crystal, space group, case, theory, remark, result
TiPtNiZn, "I-4m2, #119", -, PBEsol, "doubtful: the average over energy may be far from the value at the Fermi level itself, and can even change the other way", DOS within ~0.2 eV of EF 0.639 states/eV per atom
NiCu8Ga6 (10-11) surface, "R-3, #148", d_slab = 11.0 Å, LDA, -, electron work function 4.81 eV
Ti8N4O, "P-4m2, #115", "V(N)^0 defect (site 1 of 3), relative to the pure elements, supercell of 26 atoms", TM, doubtful: it includes the strain energy of another functional's geometry, E_form 3.58 eV
Sc4FeCo3 (100) surface, "I4/mmm, #139", d_slab = 4.3 Å, PBEsol, -, electron work function 3.30 eV
NbRh (101) surface, "P4/mmm, #123", d_slab = 9.1 Å, r2SCAN, -, mean nearest-neighbour (NN) spacing 2.682 Å; slab thickness d between the centres of the outermost atoms 6.720 Å; minimum interatomic distance 2.673 Å
WMoSi3C5, "R3m, #160", "Ge(C) defect (next to 1 Mo and 3 Si), 1 in every 20 substituted", PET-OMat-S (machine-learned potential), -, substitution energy E_sub 2.48 eV
SiC, "C2, #5", "Ge(Si) defect (site 2 of 3), 1 in every 15 substituted", PBEsol, "doubtful: the cells may differ in a second way, such as a distortion that only some of them made, so their differences needn't come from the stated change", substitution energy E_sub 0.82 eV
MoSi2-type Au2Al, -, "Mg(Al) defect, 1 in every 9 substituted", r2SCAN+SOC, -, DOS within ~0.4 eV of EF 0.233 states/eV per atom
La7Pt2Te2, "Imm2, #44", "Sr(La) defect (3-fold site), 1 in every 21 substituted", r2SCAN+SOC, doubtful: it includes the strain energy of another functional's geometry, substitution energy E_sub 0.18 eV
Hf2Ti3Rh, "R-3m, #166", "Ru(Rh) defect, 1 in every 4 substituted", LDA, doubtful: it includes the strain energy of another functional's geometry, substitution energy E_sub 0.45 eV
CaNiGe, P4/nmm, "(100) surface, 12.4 Å film", HISS, -, calculated E_gap 0.00 eV
Li2WO4-IV (001) surface, -, d_slab = 12.5 Å, HSE06, -, mean nearest-neighbour (NN) spacing 1.853 Å; slab thickness d between the centres of the outermost atoms 12.01 Å; minimum interatomic distance 1.766 Å
Ag5AuGe2, Amm2, -, r2SCAN, -, DOS within ~0.4 eV of EF 0.277 states/eV per atom
MgMn2Cl6, "C2/m, #12", -, rVV10, not the ground state, electron effective mass 1.83 m₀
Au3Cu4, Fmmm, -, optB88-vdW, -, DOS within ~0.4 eV of EF 0.274 states/eV per atom
CsCl-type CaHg, Pm-3m, "Ga substituting for Hg, 1 in 16", PBEsol, -, DOS within ~0.4 eV of EF 0.579 states/eV per atom
B3P2N, Cmcm, -, MGGAC, -, electron effective mass 0.48 m₀
MoTaS4, "P-6m2, #187", -, r2SCAN+rVV10, -, DOS within ~0.4 eV of EF 0.335 states/eV per atom
Mn3Co2Te6, "R-3, #148", -, PBEsol+SOC, -, DOS within ~0.4 eV of EF 0.793 states/eV per atom; largest local spin magnetic moment μ_spin 3.133 μB; maximum absolute local orbital moment 0.067 μB
Pd2NiTe6, "P-31m, #162", "V(Te)^0 defect, 27 atoms/cell", HSE06, -, DOS within ~0.4 eV of EF 0.400 states/eV per atom
VMoNi8, P4/m, -, PBEsol, -, "speed of sound (longitudinal, polycrystalline) 6.388 km s⁻¹; transverse acoustic velocity vT in polycrystalline form 3.289 km s⁻¹; Debye temperature from elastic constants 493.6 K"
Sr2Ni3, "P-3m1, #164", -, WC, -, DOS within ~0.2 eV of EF 0.849 states/eV per atom
rhombohedral Sb2Te3, "R-3m, #166", "Ga(Sb) defect, 1 in every 14 substituted", r2SCAN+D3(BJ), -, a-axis length 4.256 Å; unit cell dimension c 30.89 Å; ⟨d⟩ from the doped site to its 6 NNs 2.917 Å; relative change in volume per atom -1.246 %
chalcopyrite CdGeAs2, "I-42d, #122", "Ni(Cd) defect, 1 in every 8 substituted", optB88-vdW, "doubtful: the moment doesn't fit the electron count, so bands are partly filled on this k-mesh", total spin moment ms of the cell 1.1 μB; largest local spin magnetic moment μ_spin 0.482 μB
Zr4NiCu (101) surface, "P4/mcc, #124", d_slab = 4.0 Å, r2SCAN, -, surface energy per unit area 1.80 J/m2
Zr2PdAl3, P63/mmc, "(10-10) surface, 4.6 Å film", HSE06, -, calculated E_gap 0.00 eV
CdHg2Zn2Se5 (100) surface, "Imm2, #44", d_slab = 8.3 Å, vdW-DF2, -, EA 4.44 eV
Cd4SnS5, I4/mmm, "neutral Cd vacancy (site 1 of 2), 50-atom cell, from the pure elements", BEEF-vdW, doubtful: it includes the strain energy of another functional's geometry, E_form 0.56 eV
HfZrS2Se2, "P2/m, #10", "Bi(Se) defect (next to 3 Zr), 1 in every 8 substituted", r2SCAN0, doubtful, total spin moment ms of the cell 0.500 μB; largest local spin magnetic moment μ_spin 0.218 μB
Ir4CuAl5, P4/mmm, -, HISS, -, DOS within ~0.2 eV of EF 0.155 states/eV per atom
La2Pd4Al3Si, P-4m2, "neutral Al-on-La antisite, 30-atom cell, from the pure elements", HSE06, doubtful: it includes the strain energy of another functional's geometry, E_form 3.14 eV
LuAu3 (100) surface, "Pmmn, #59", d_slab = 4.9 Å, HSE06, -, electron work function 4.26 eV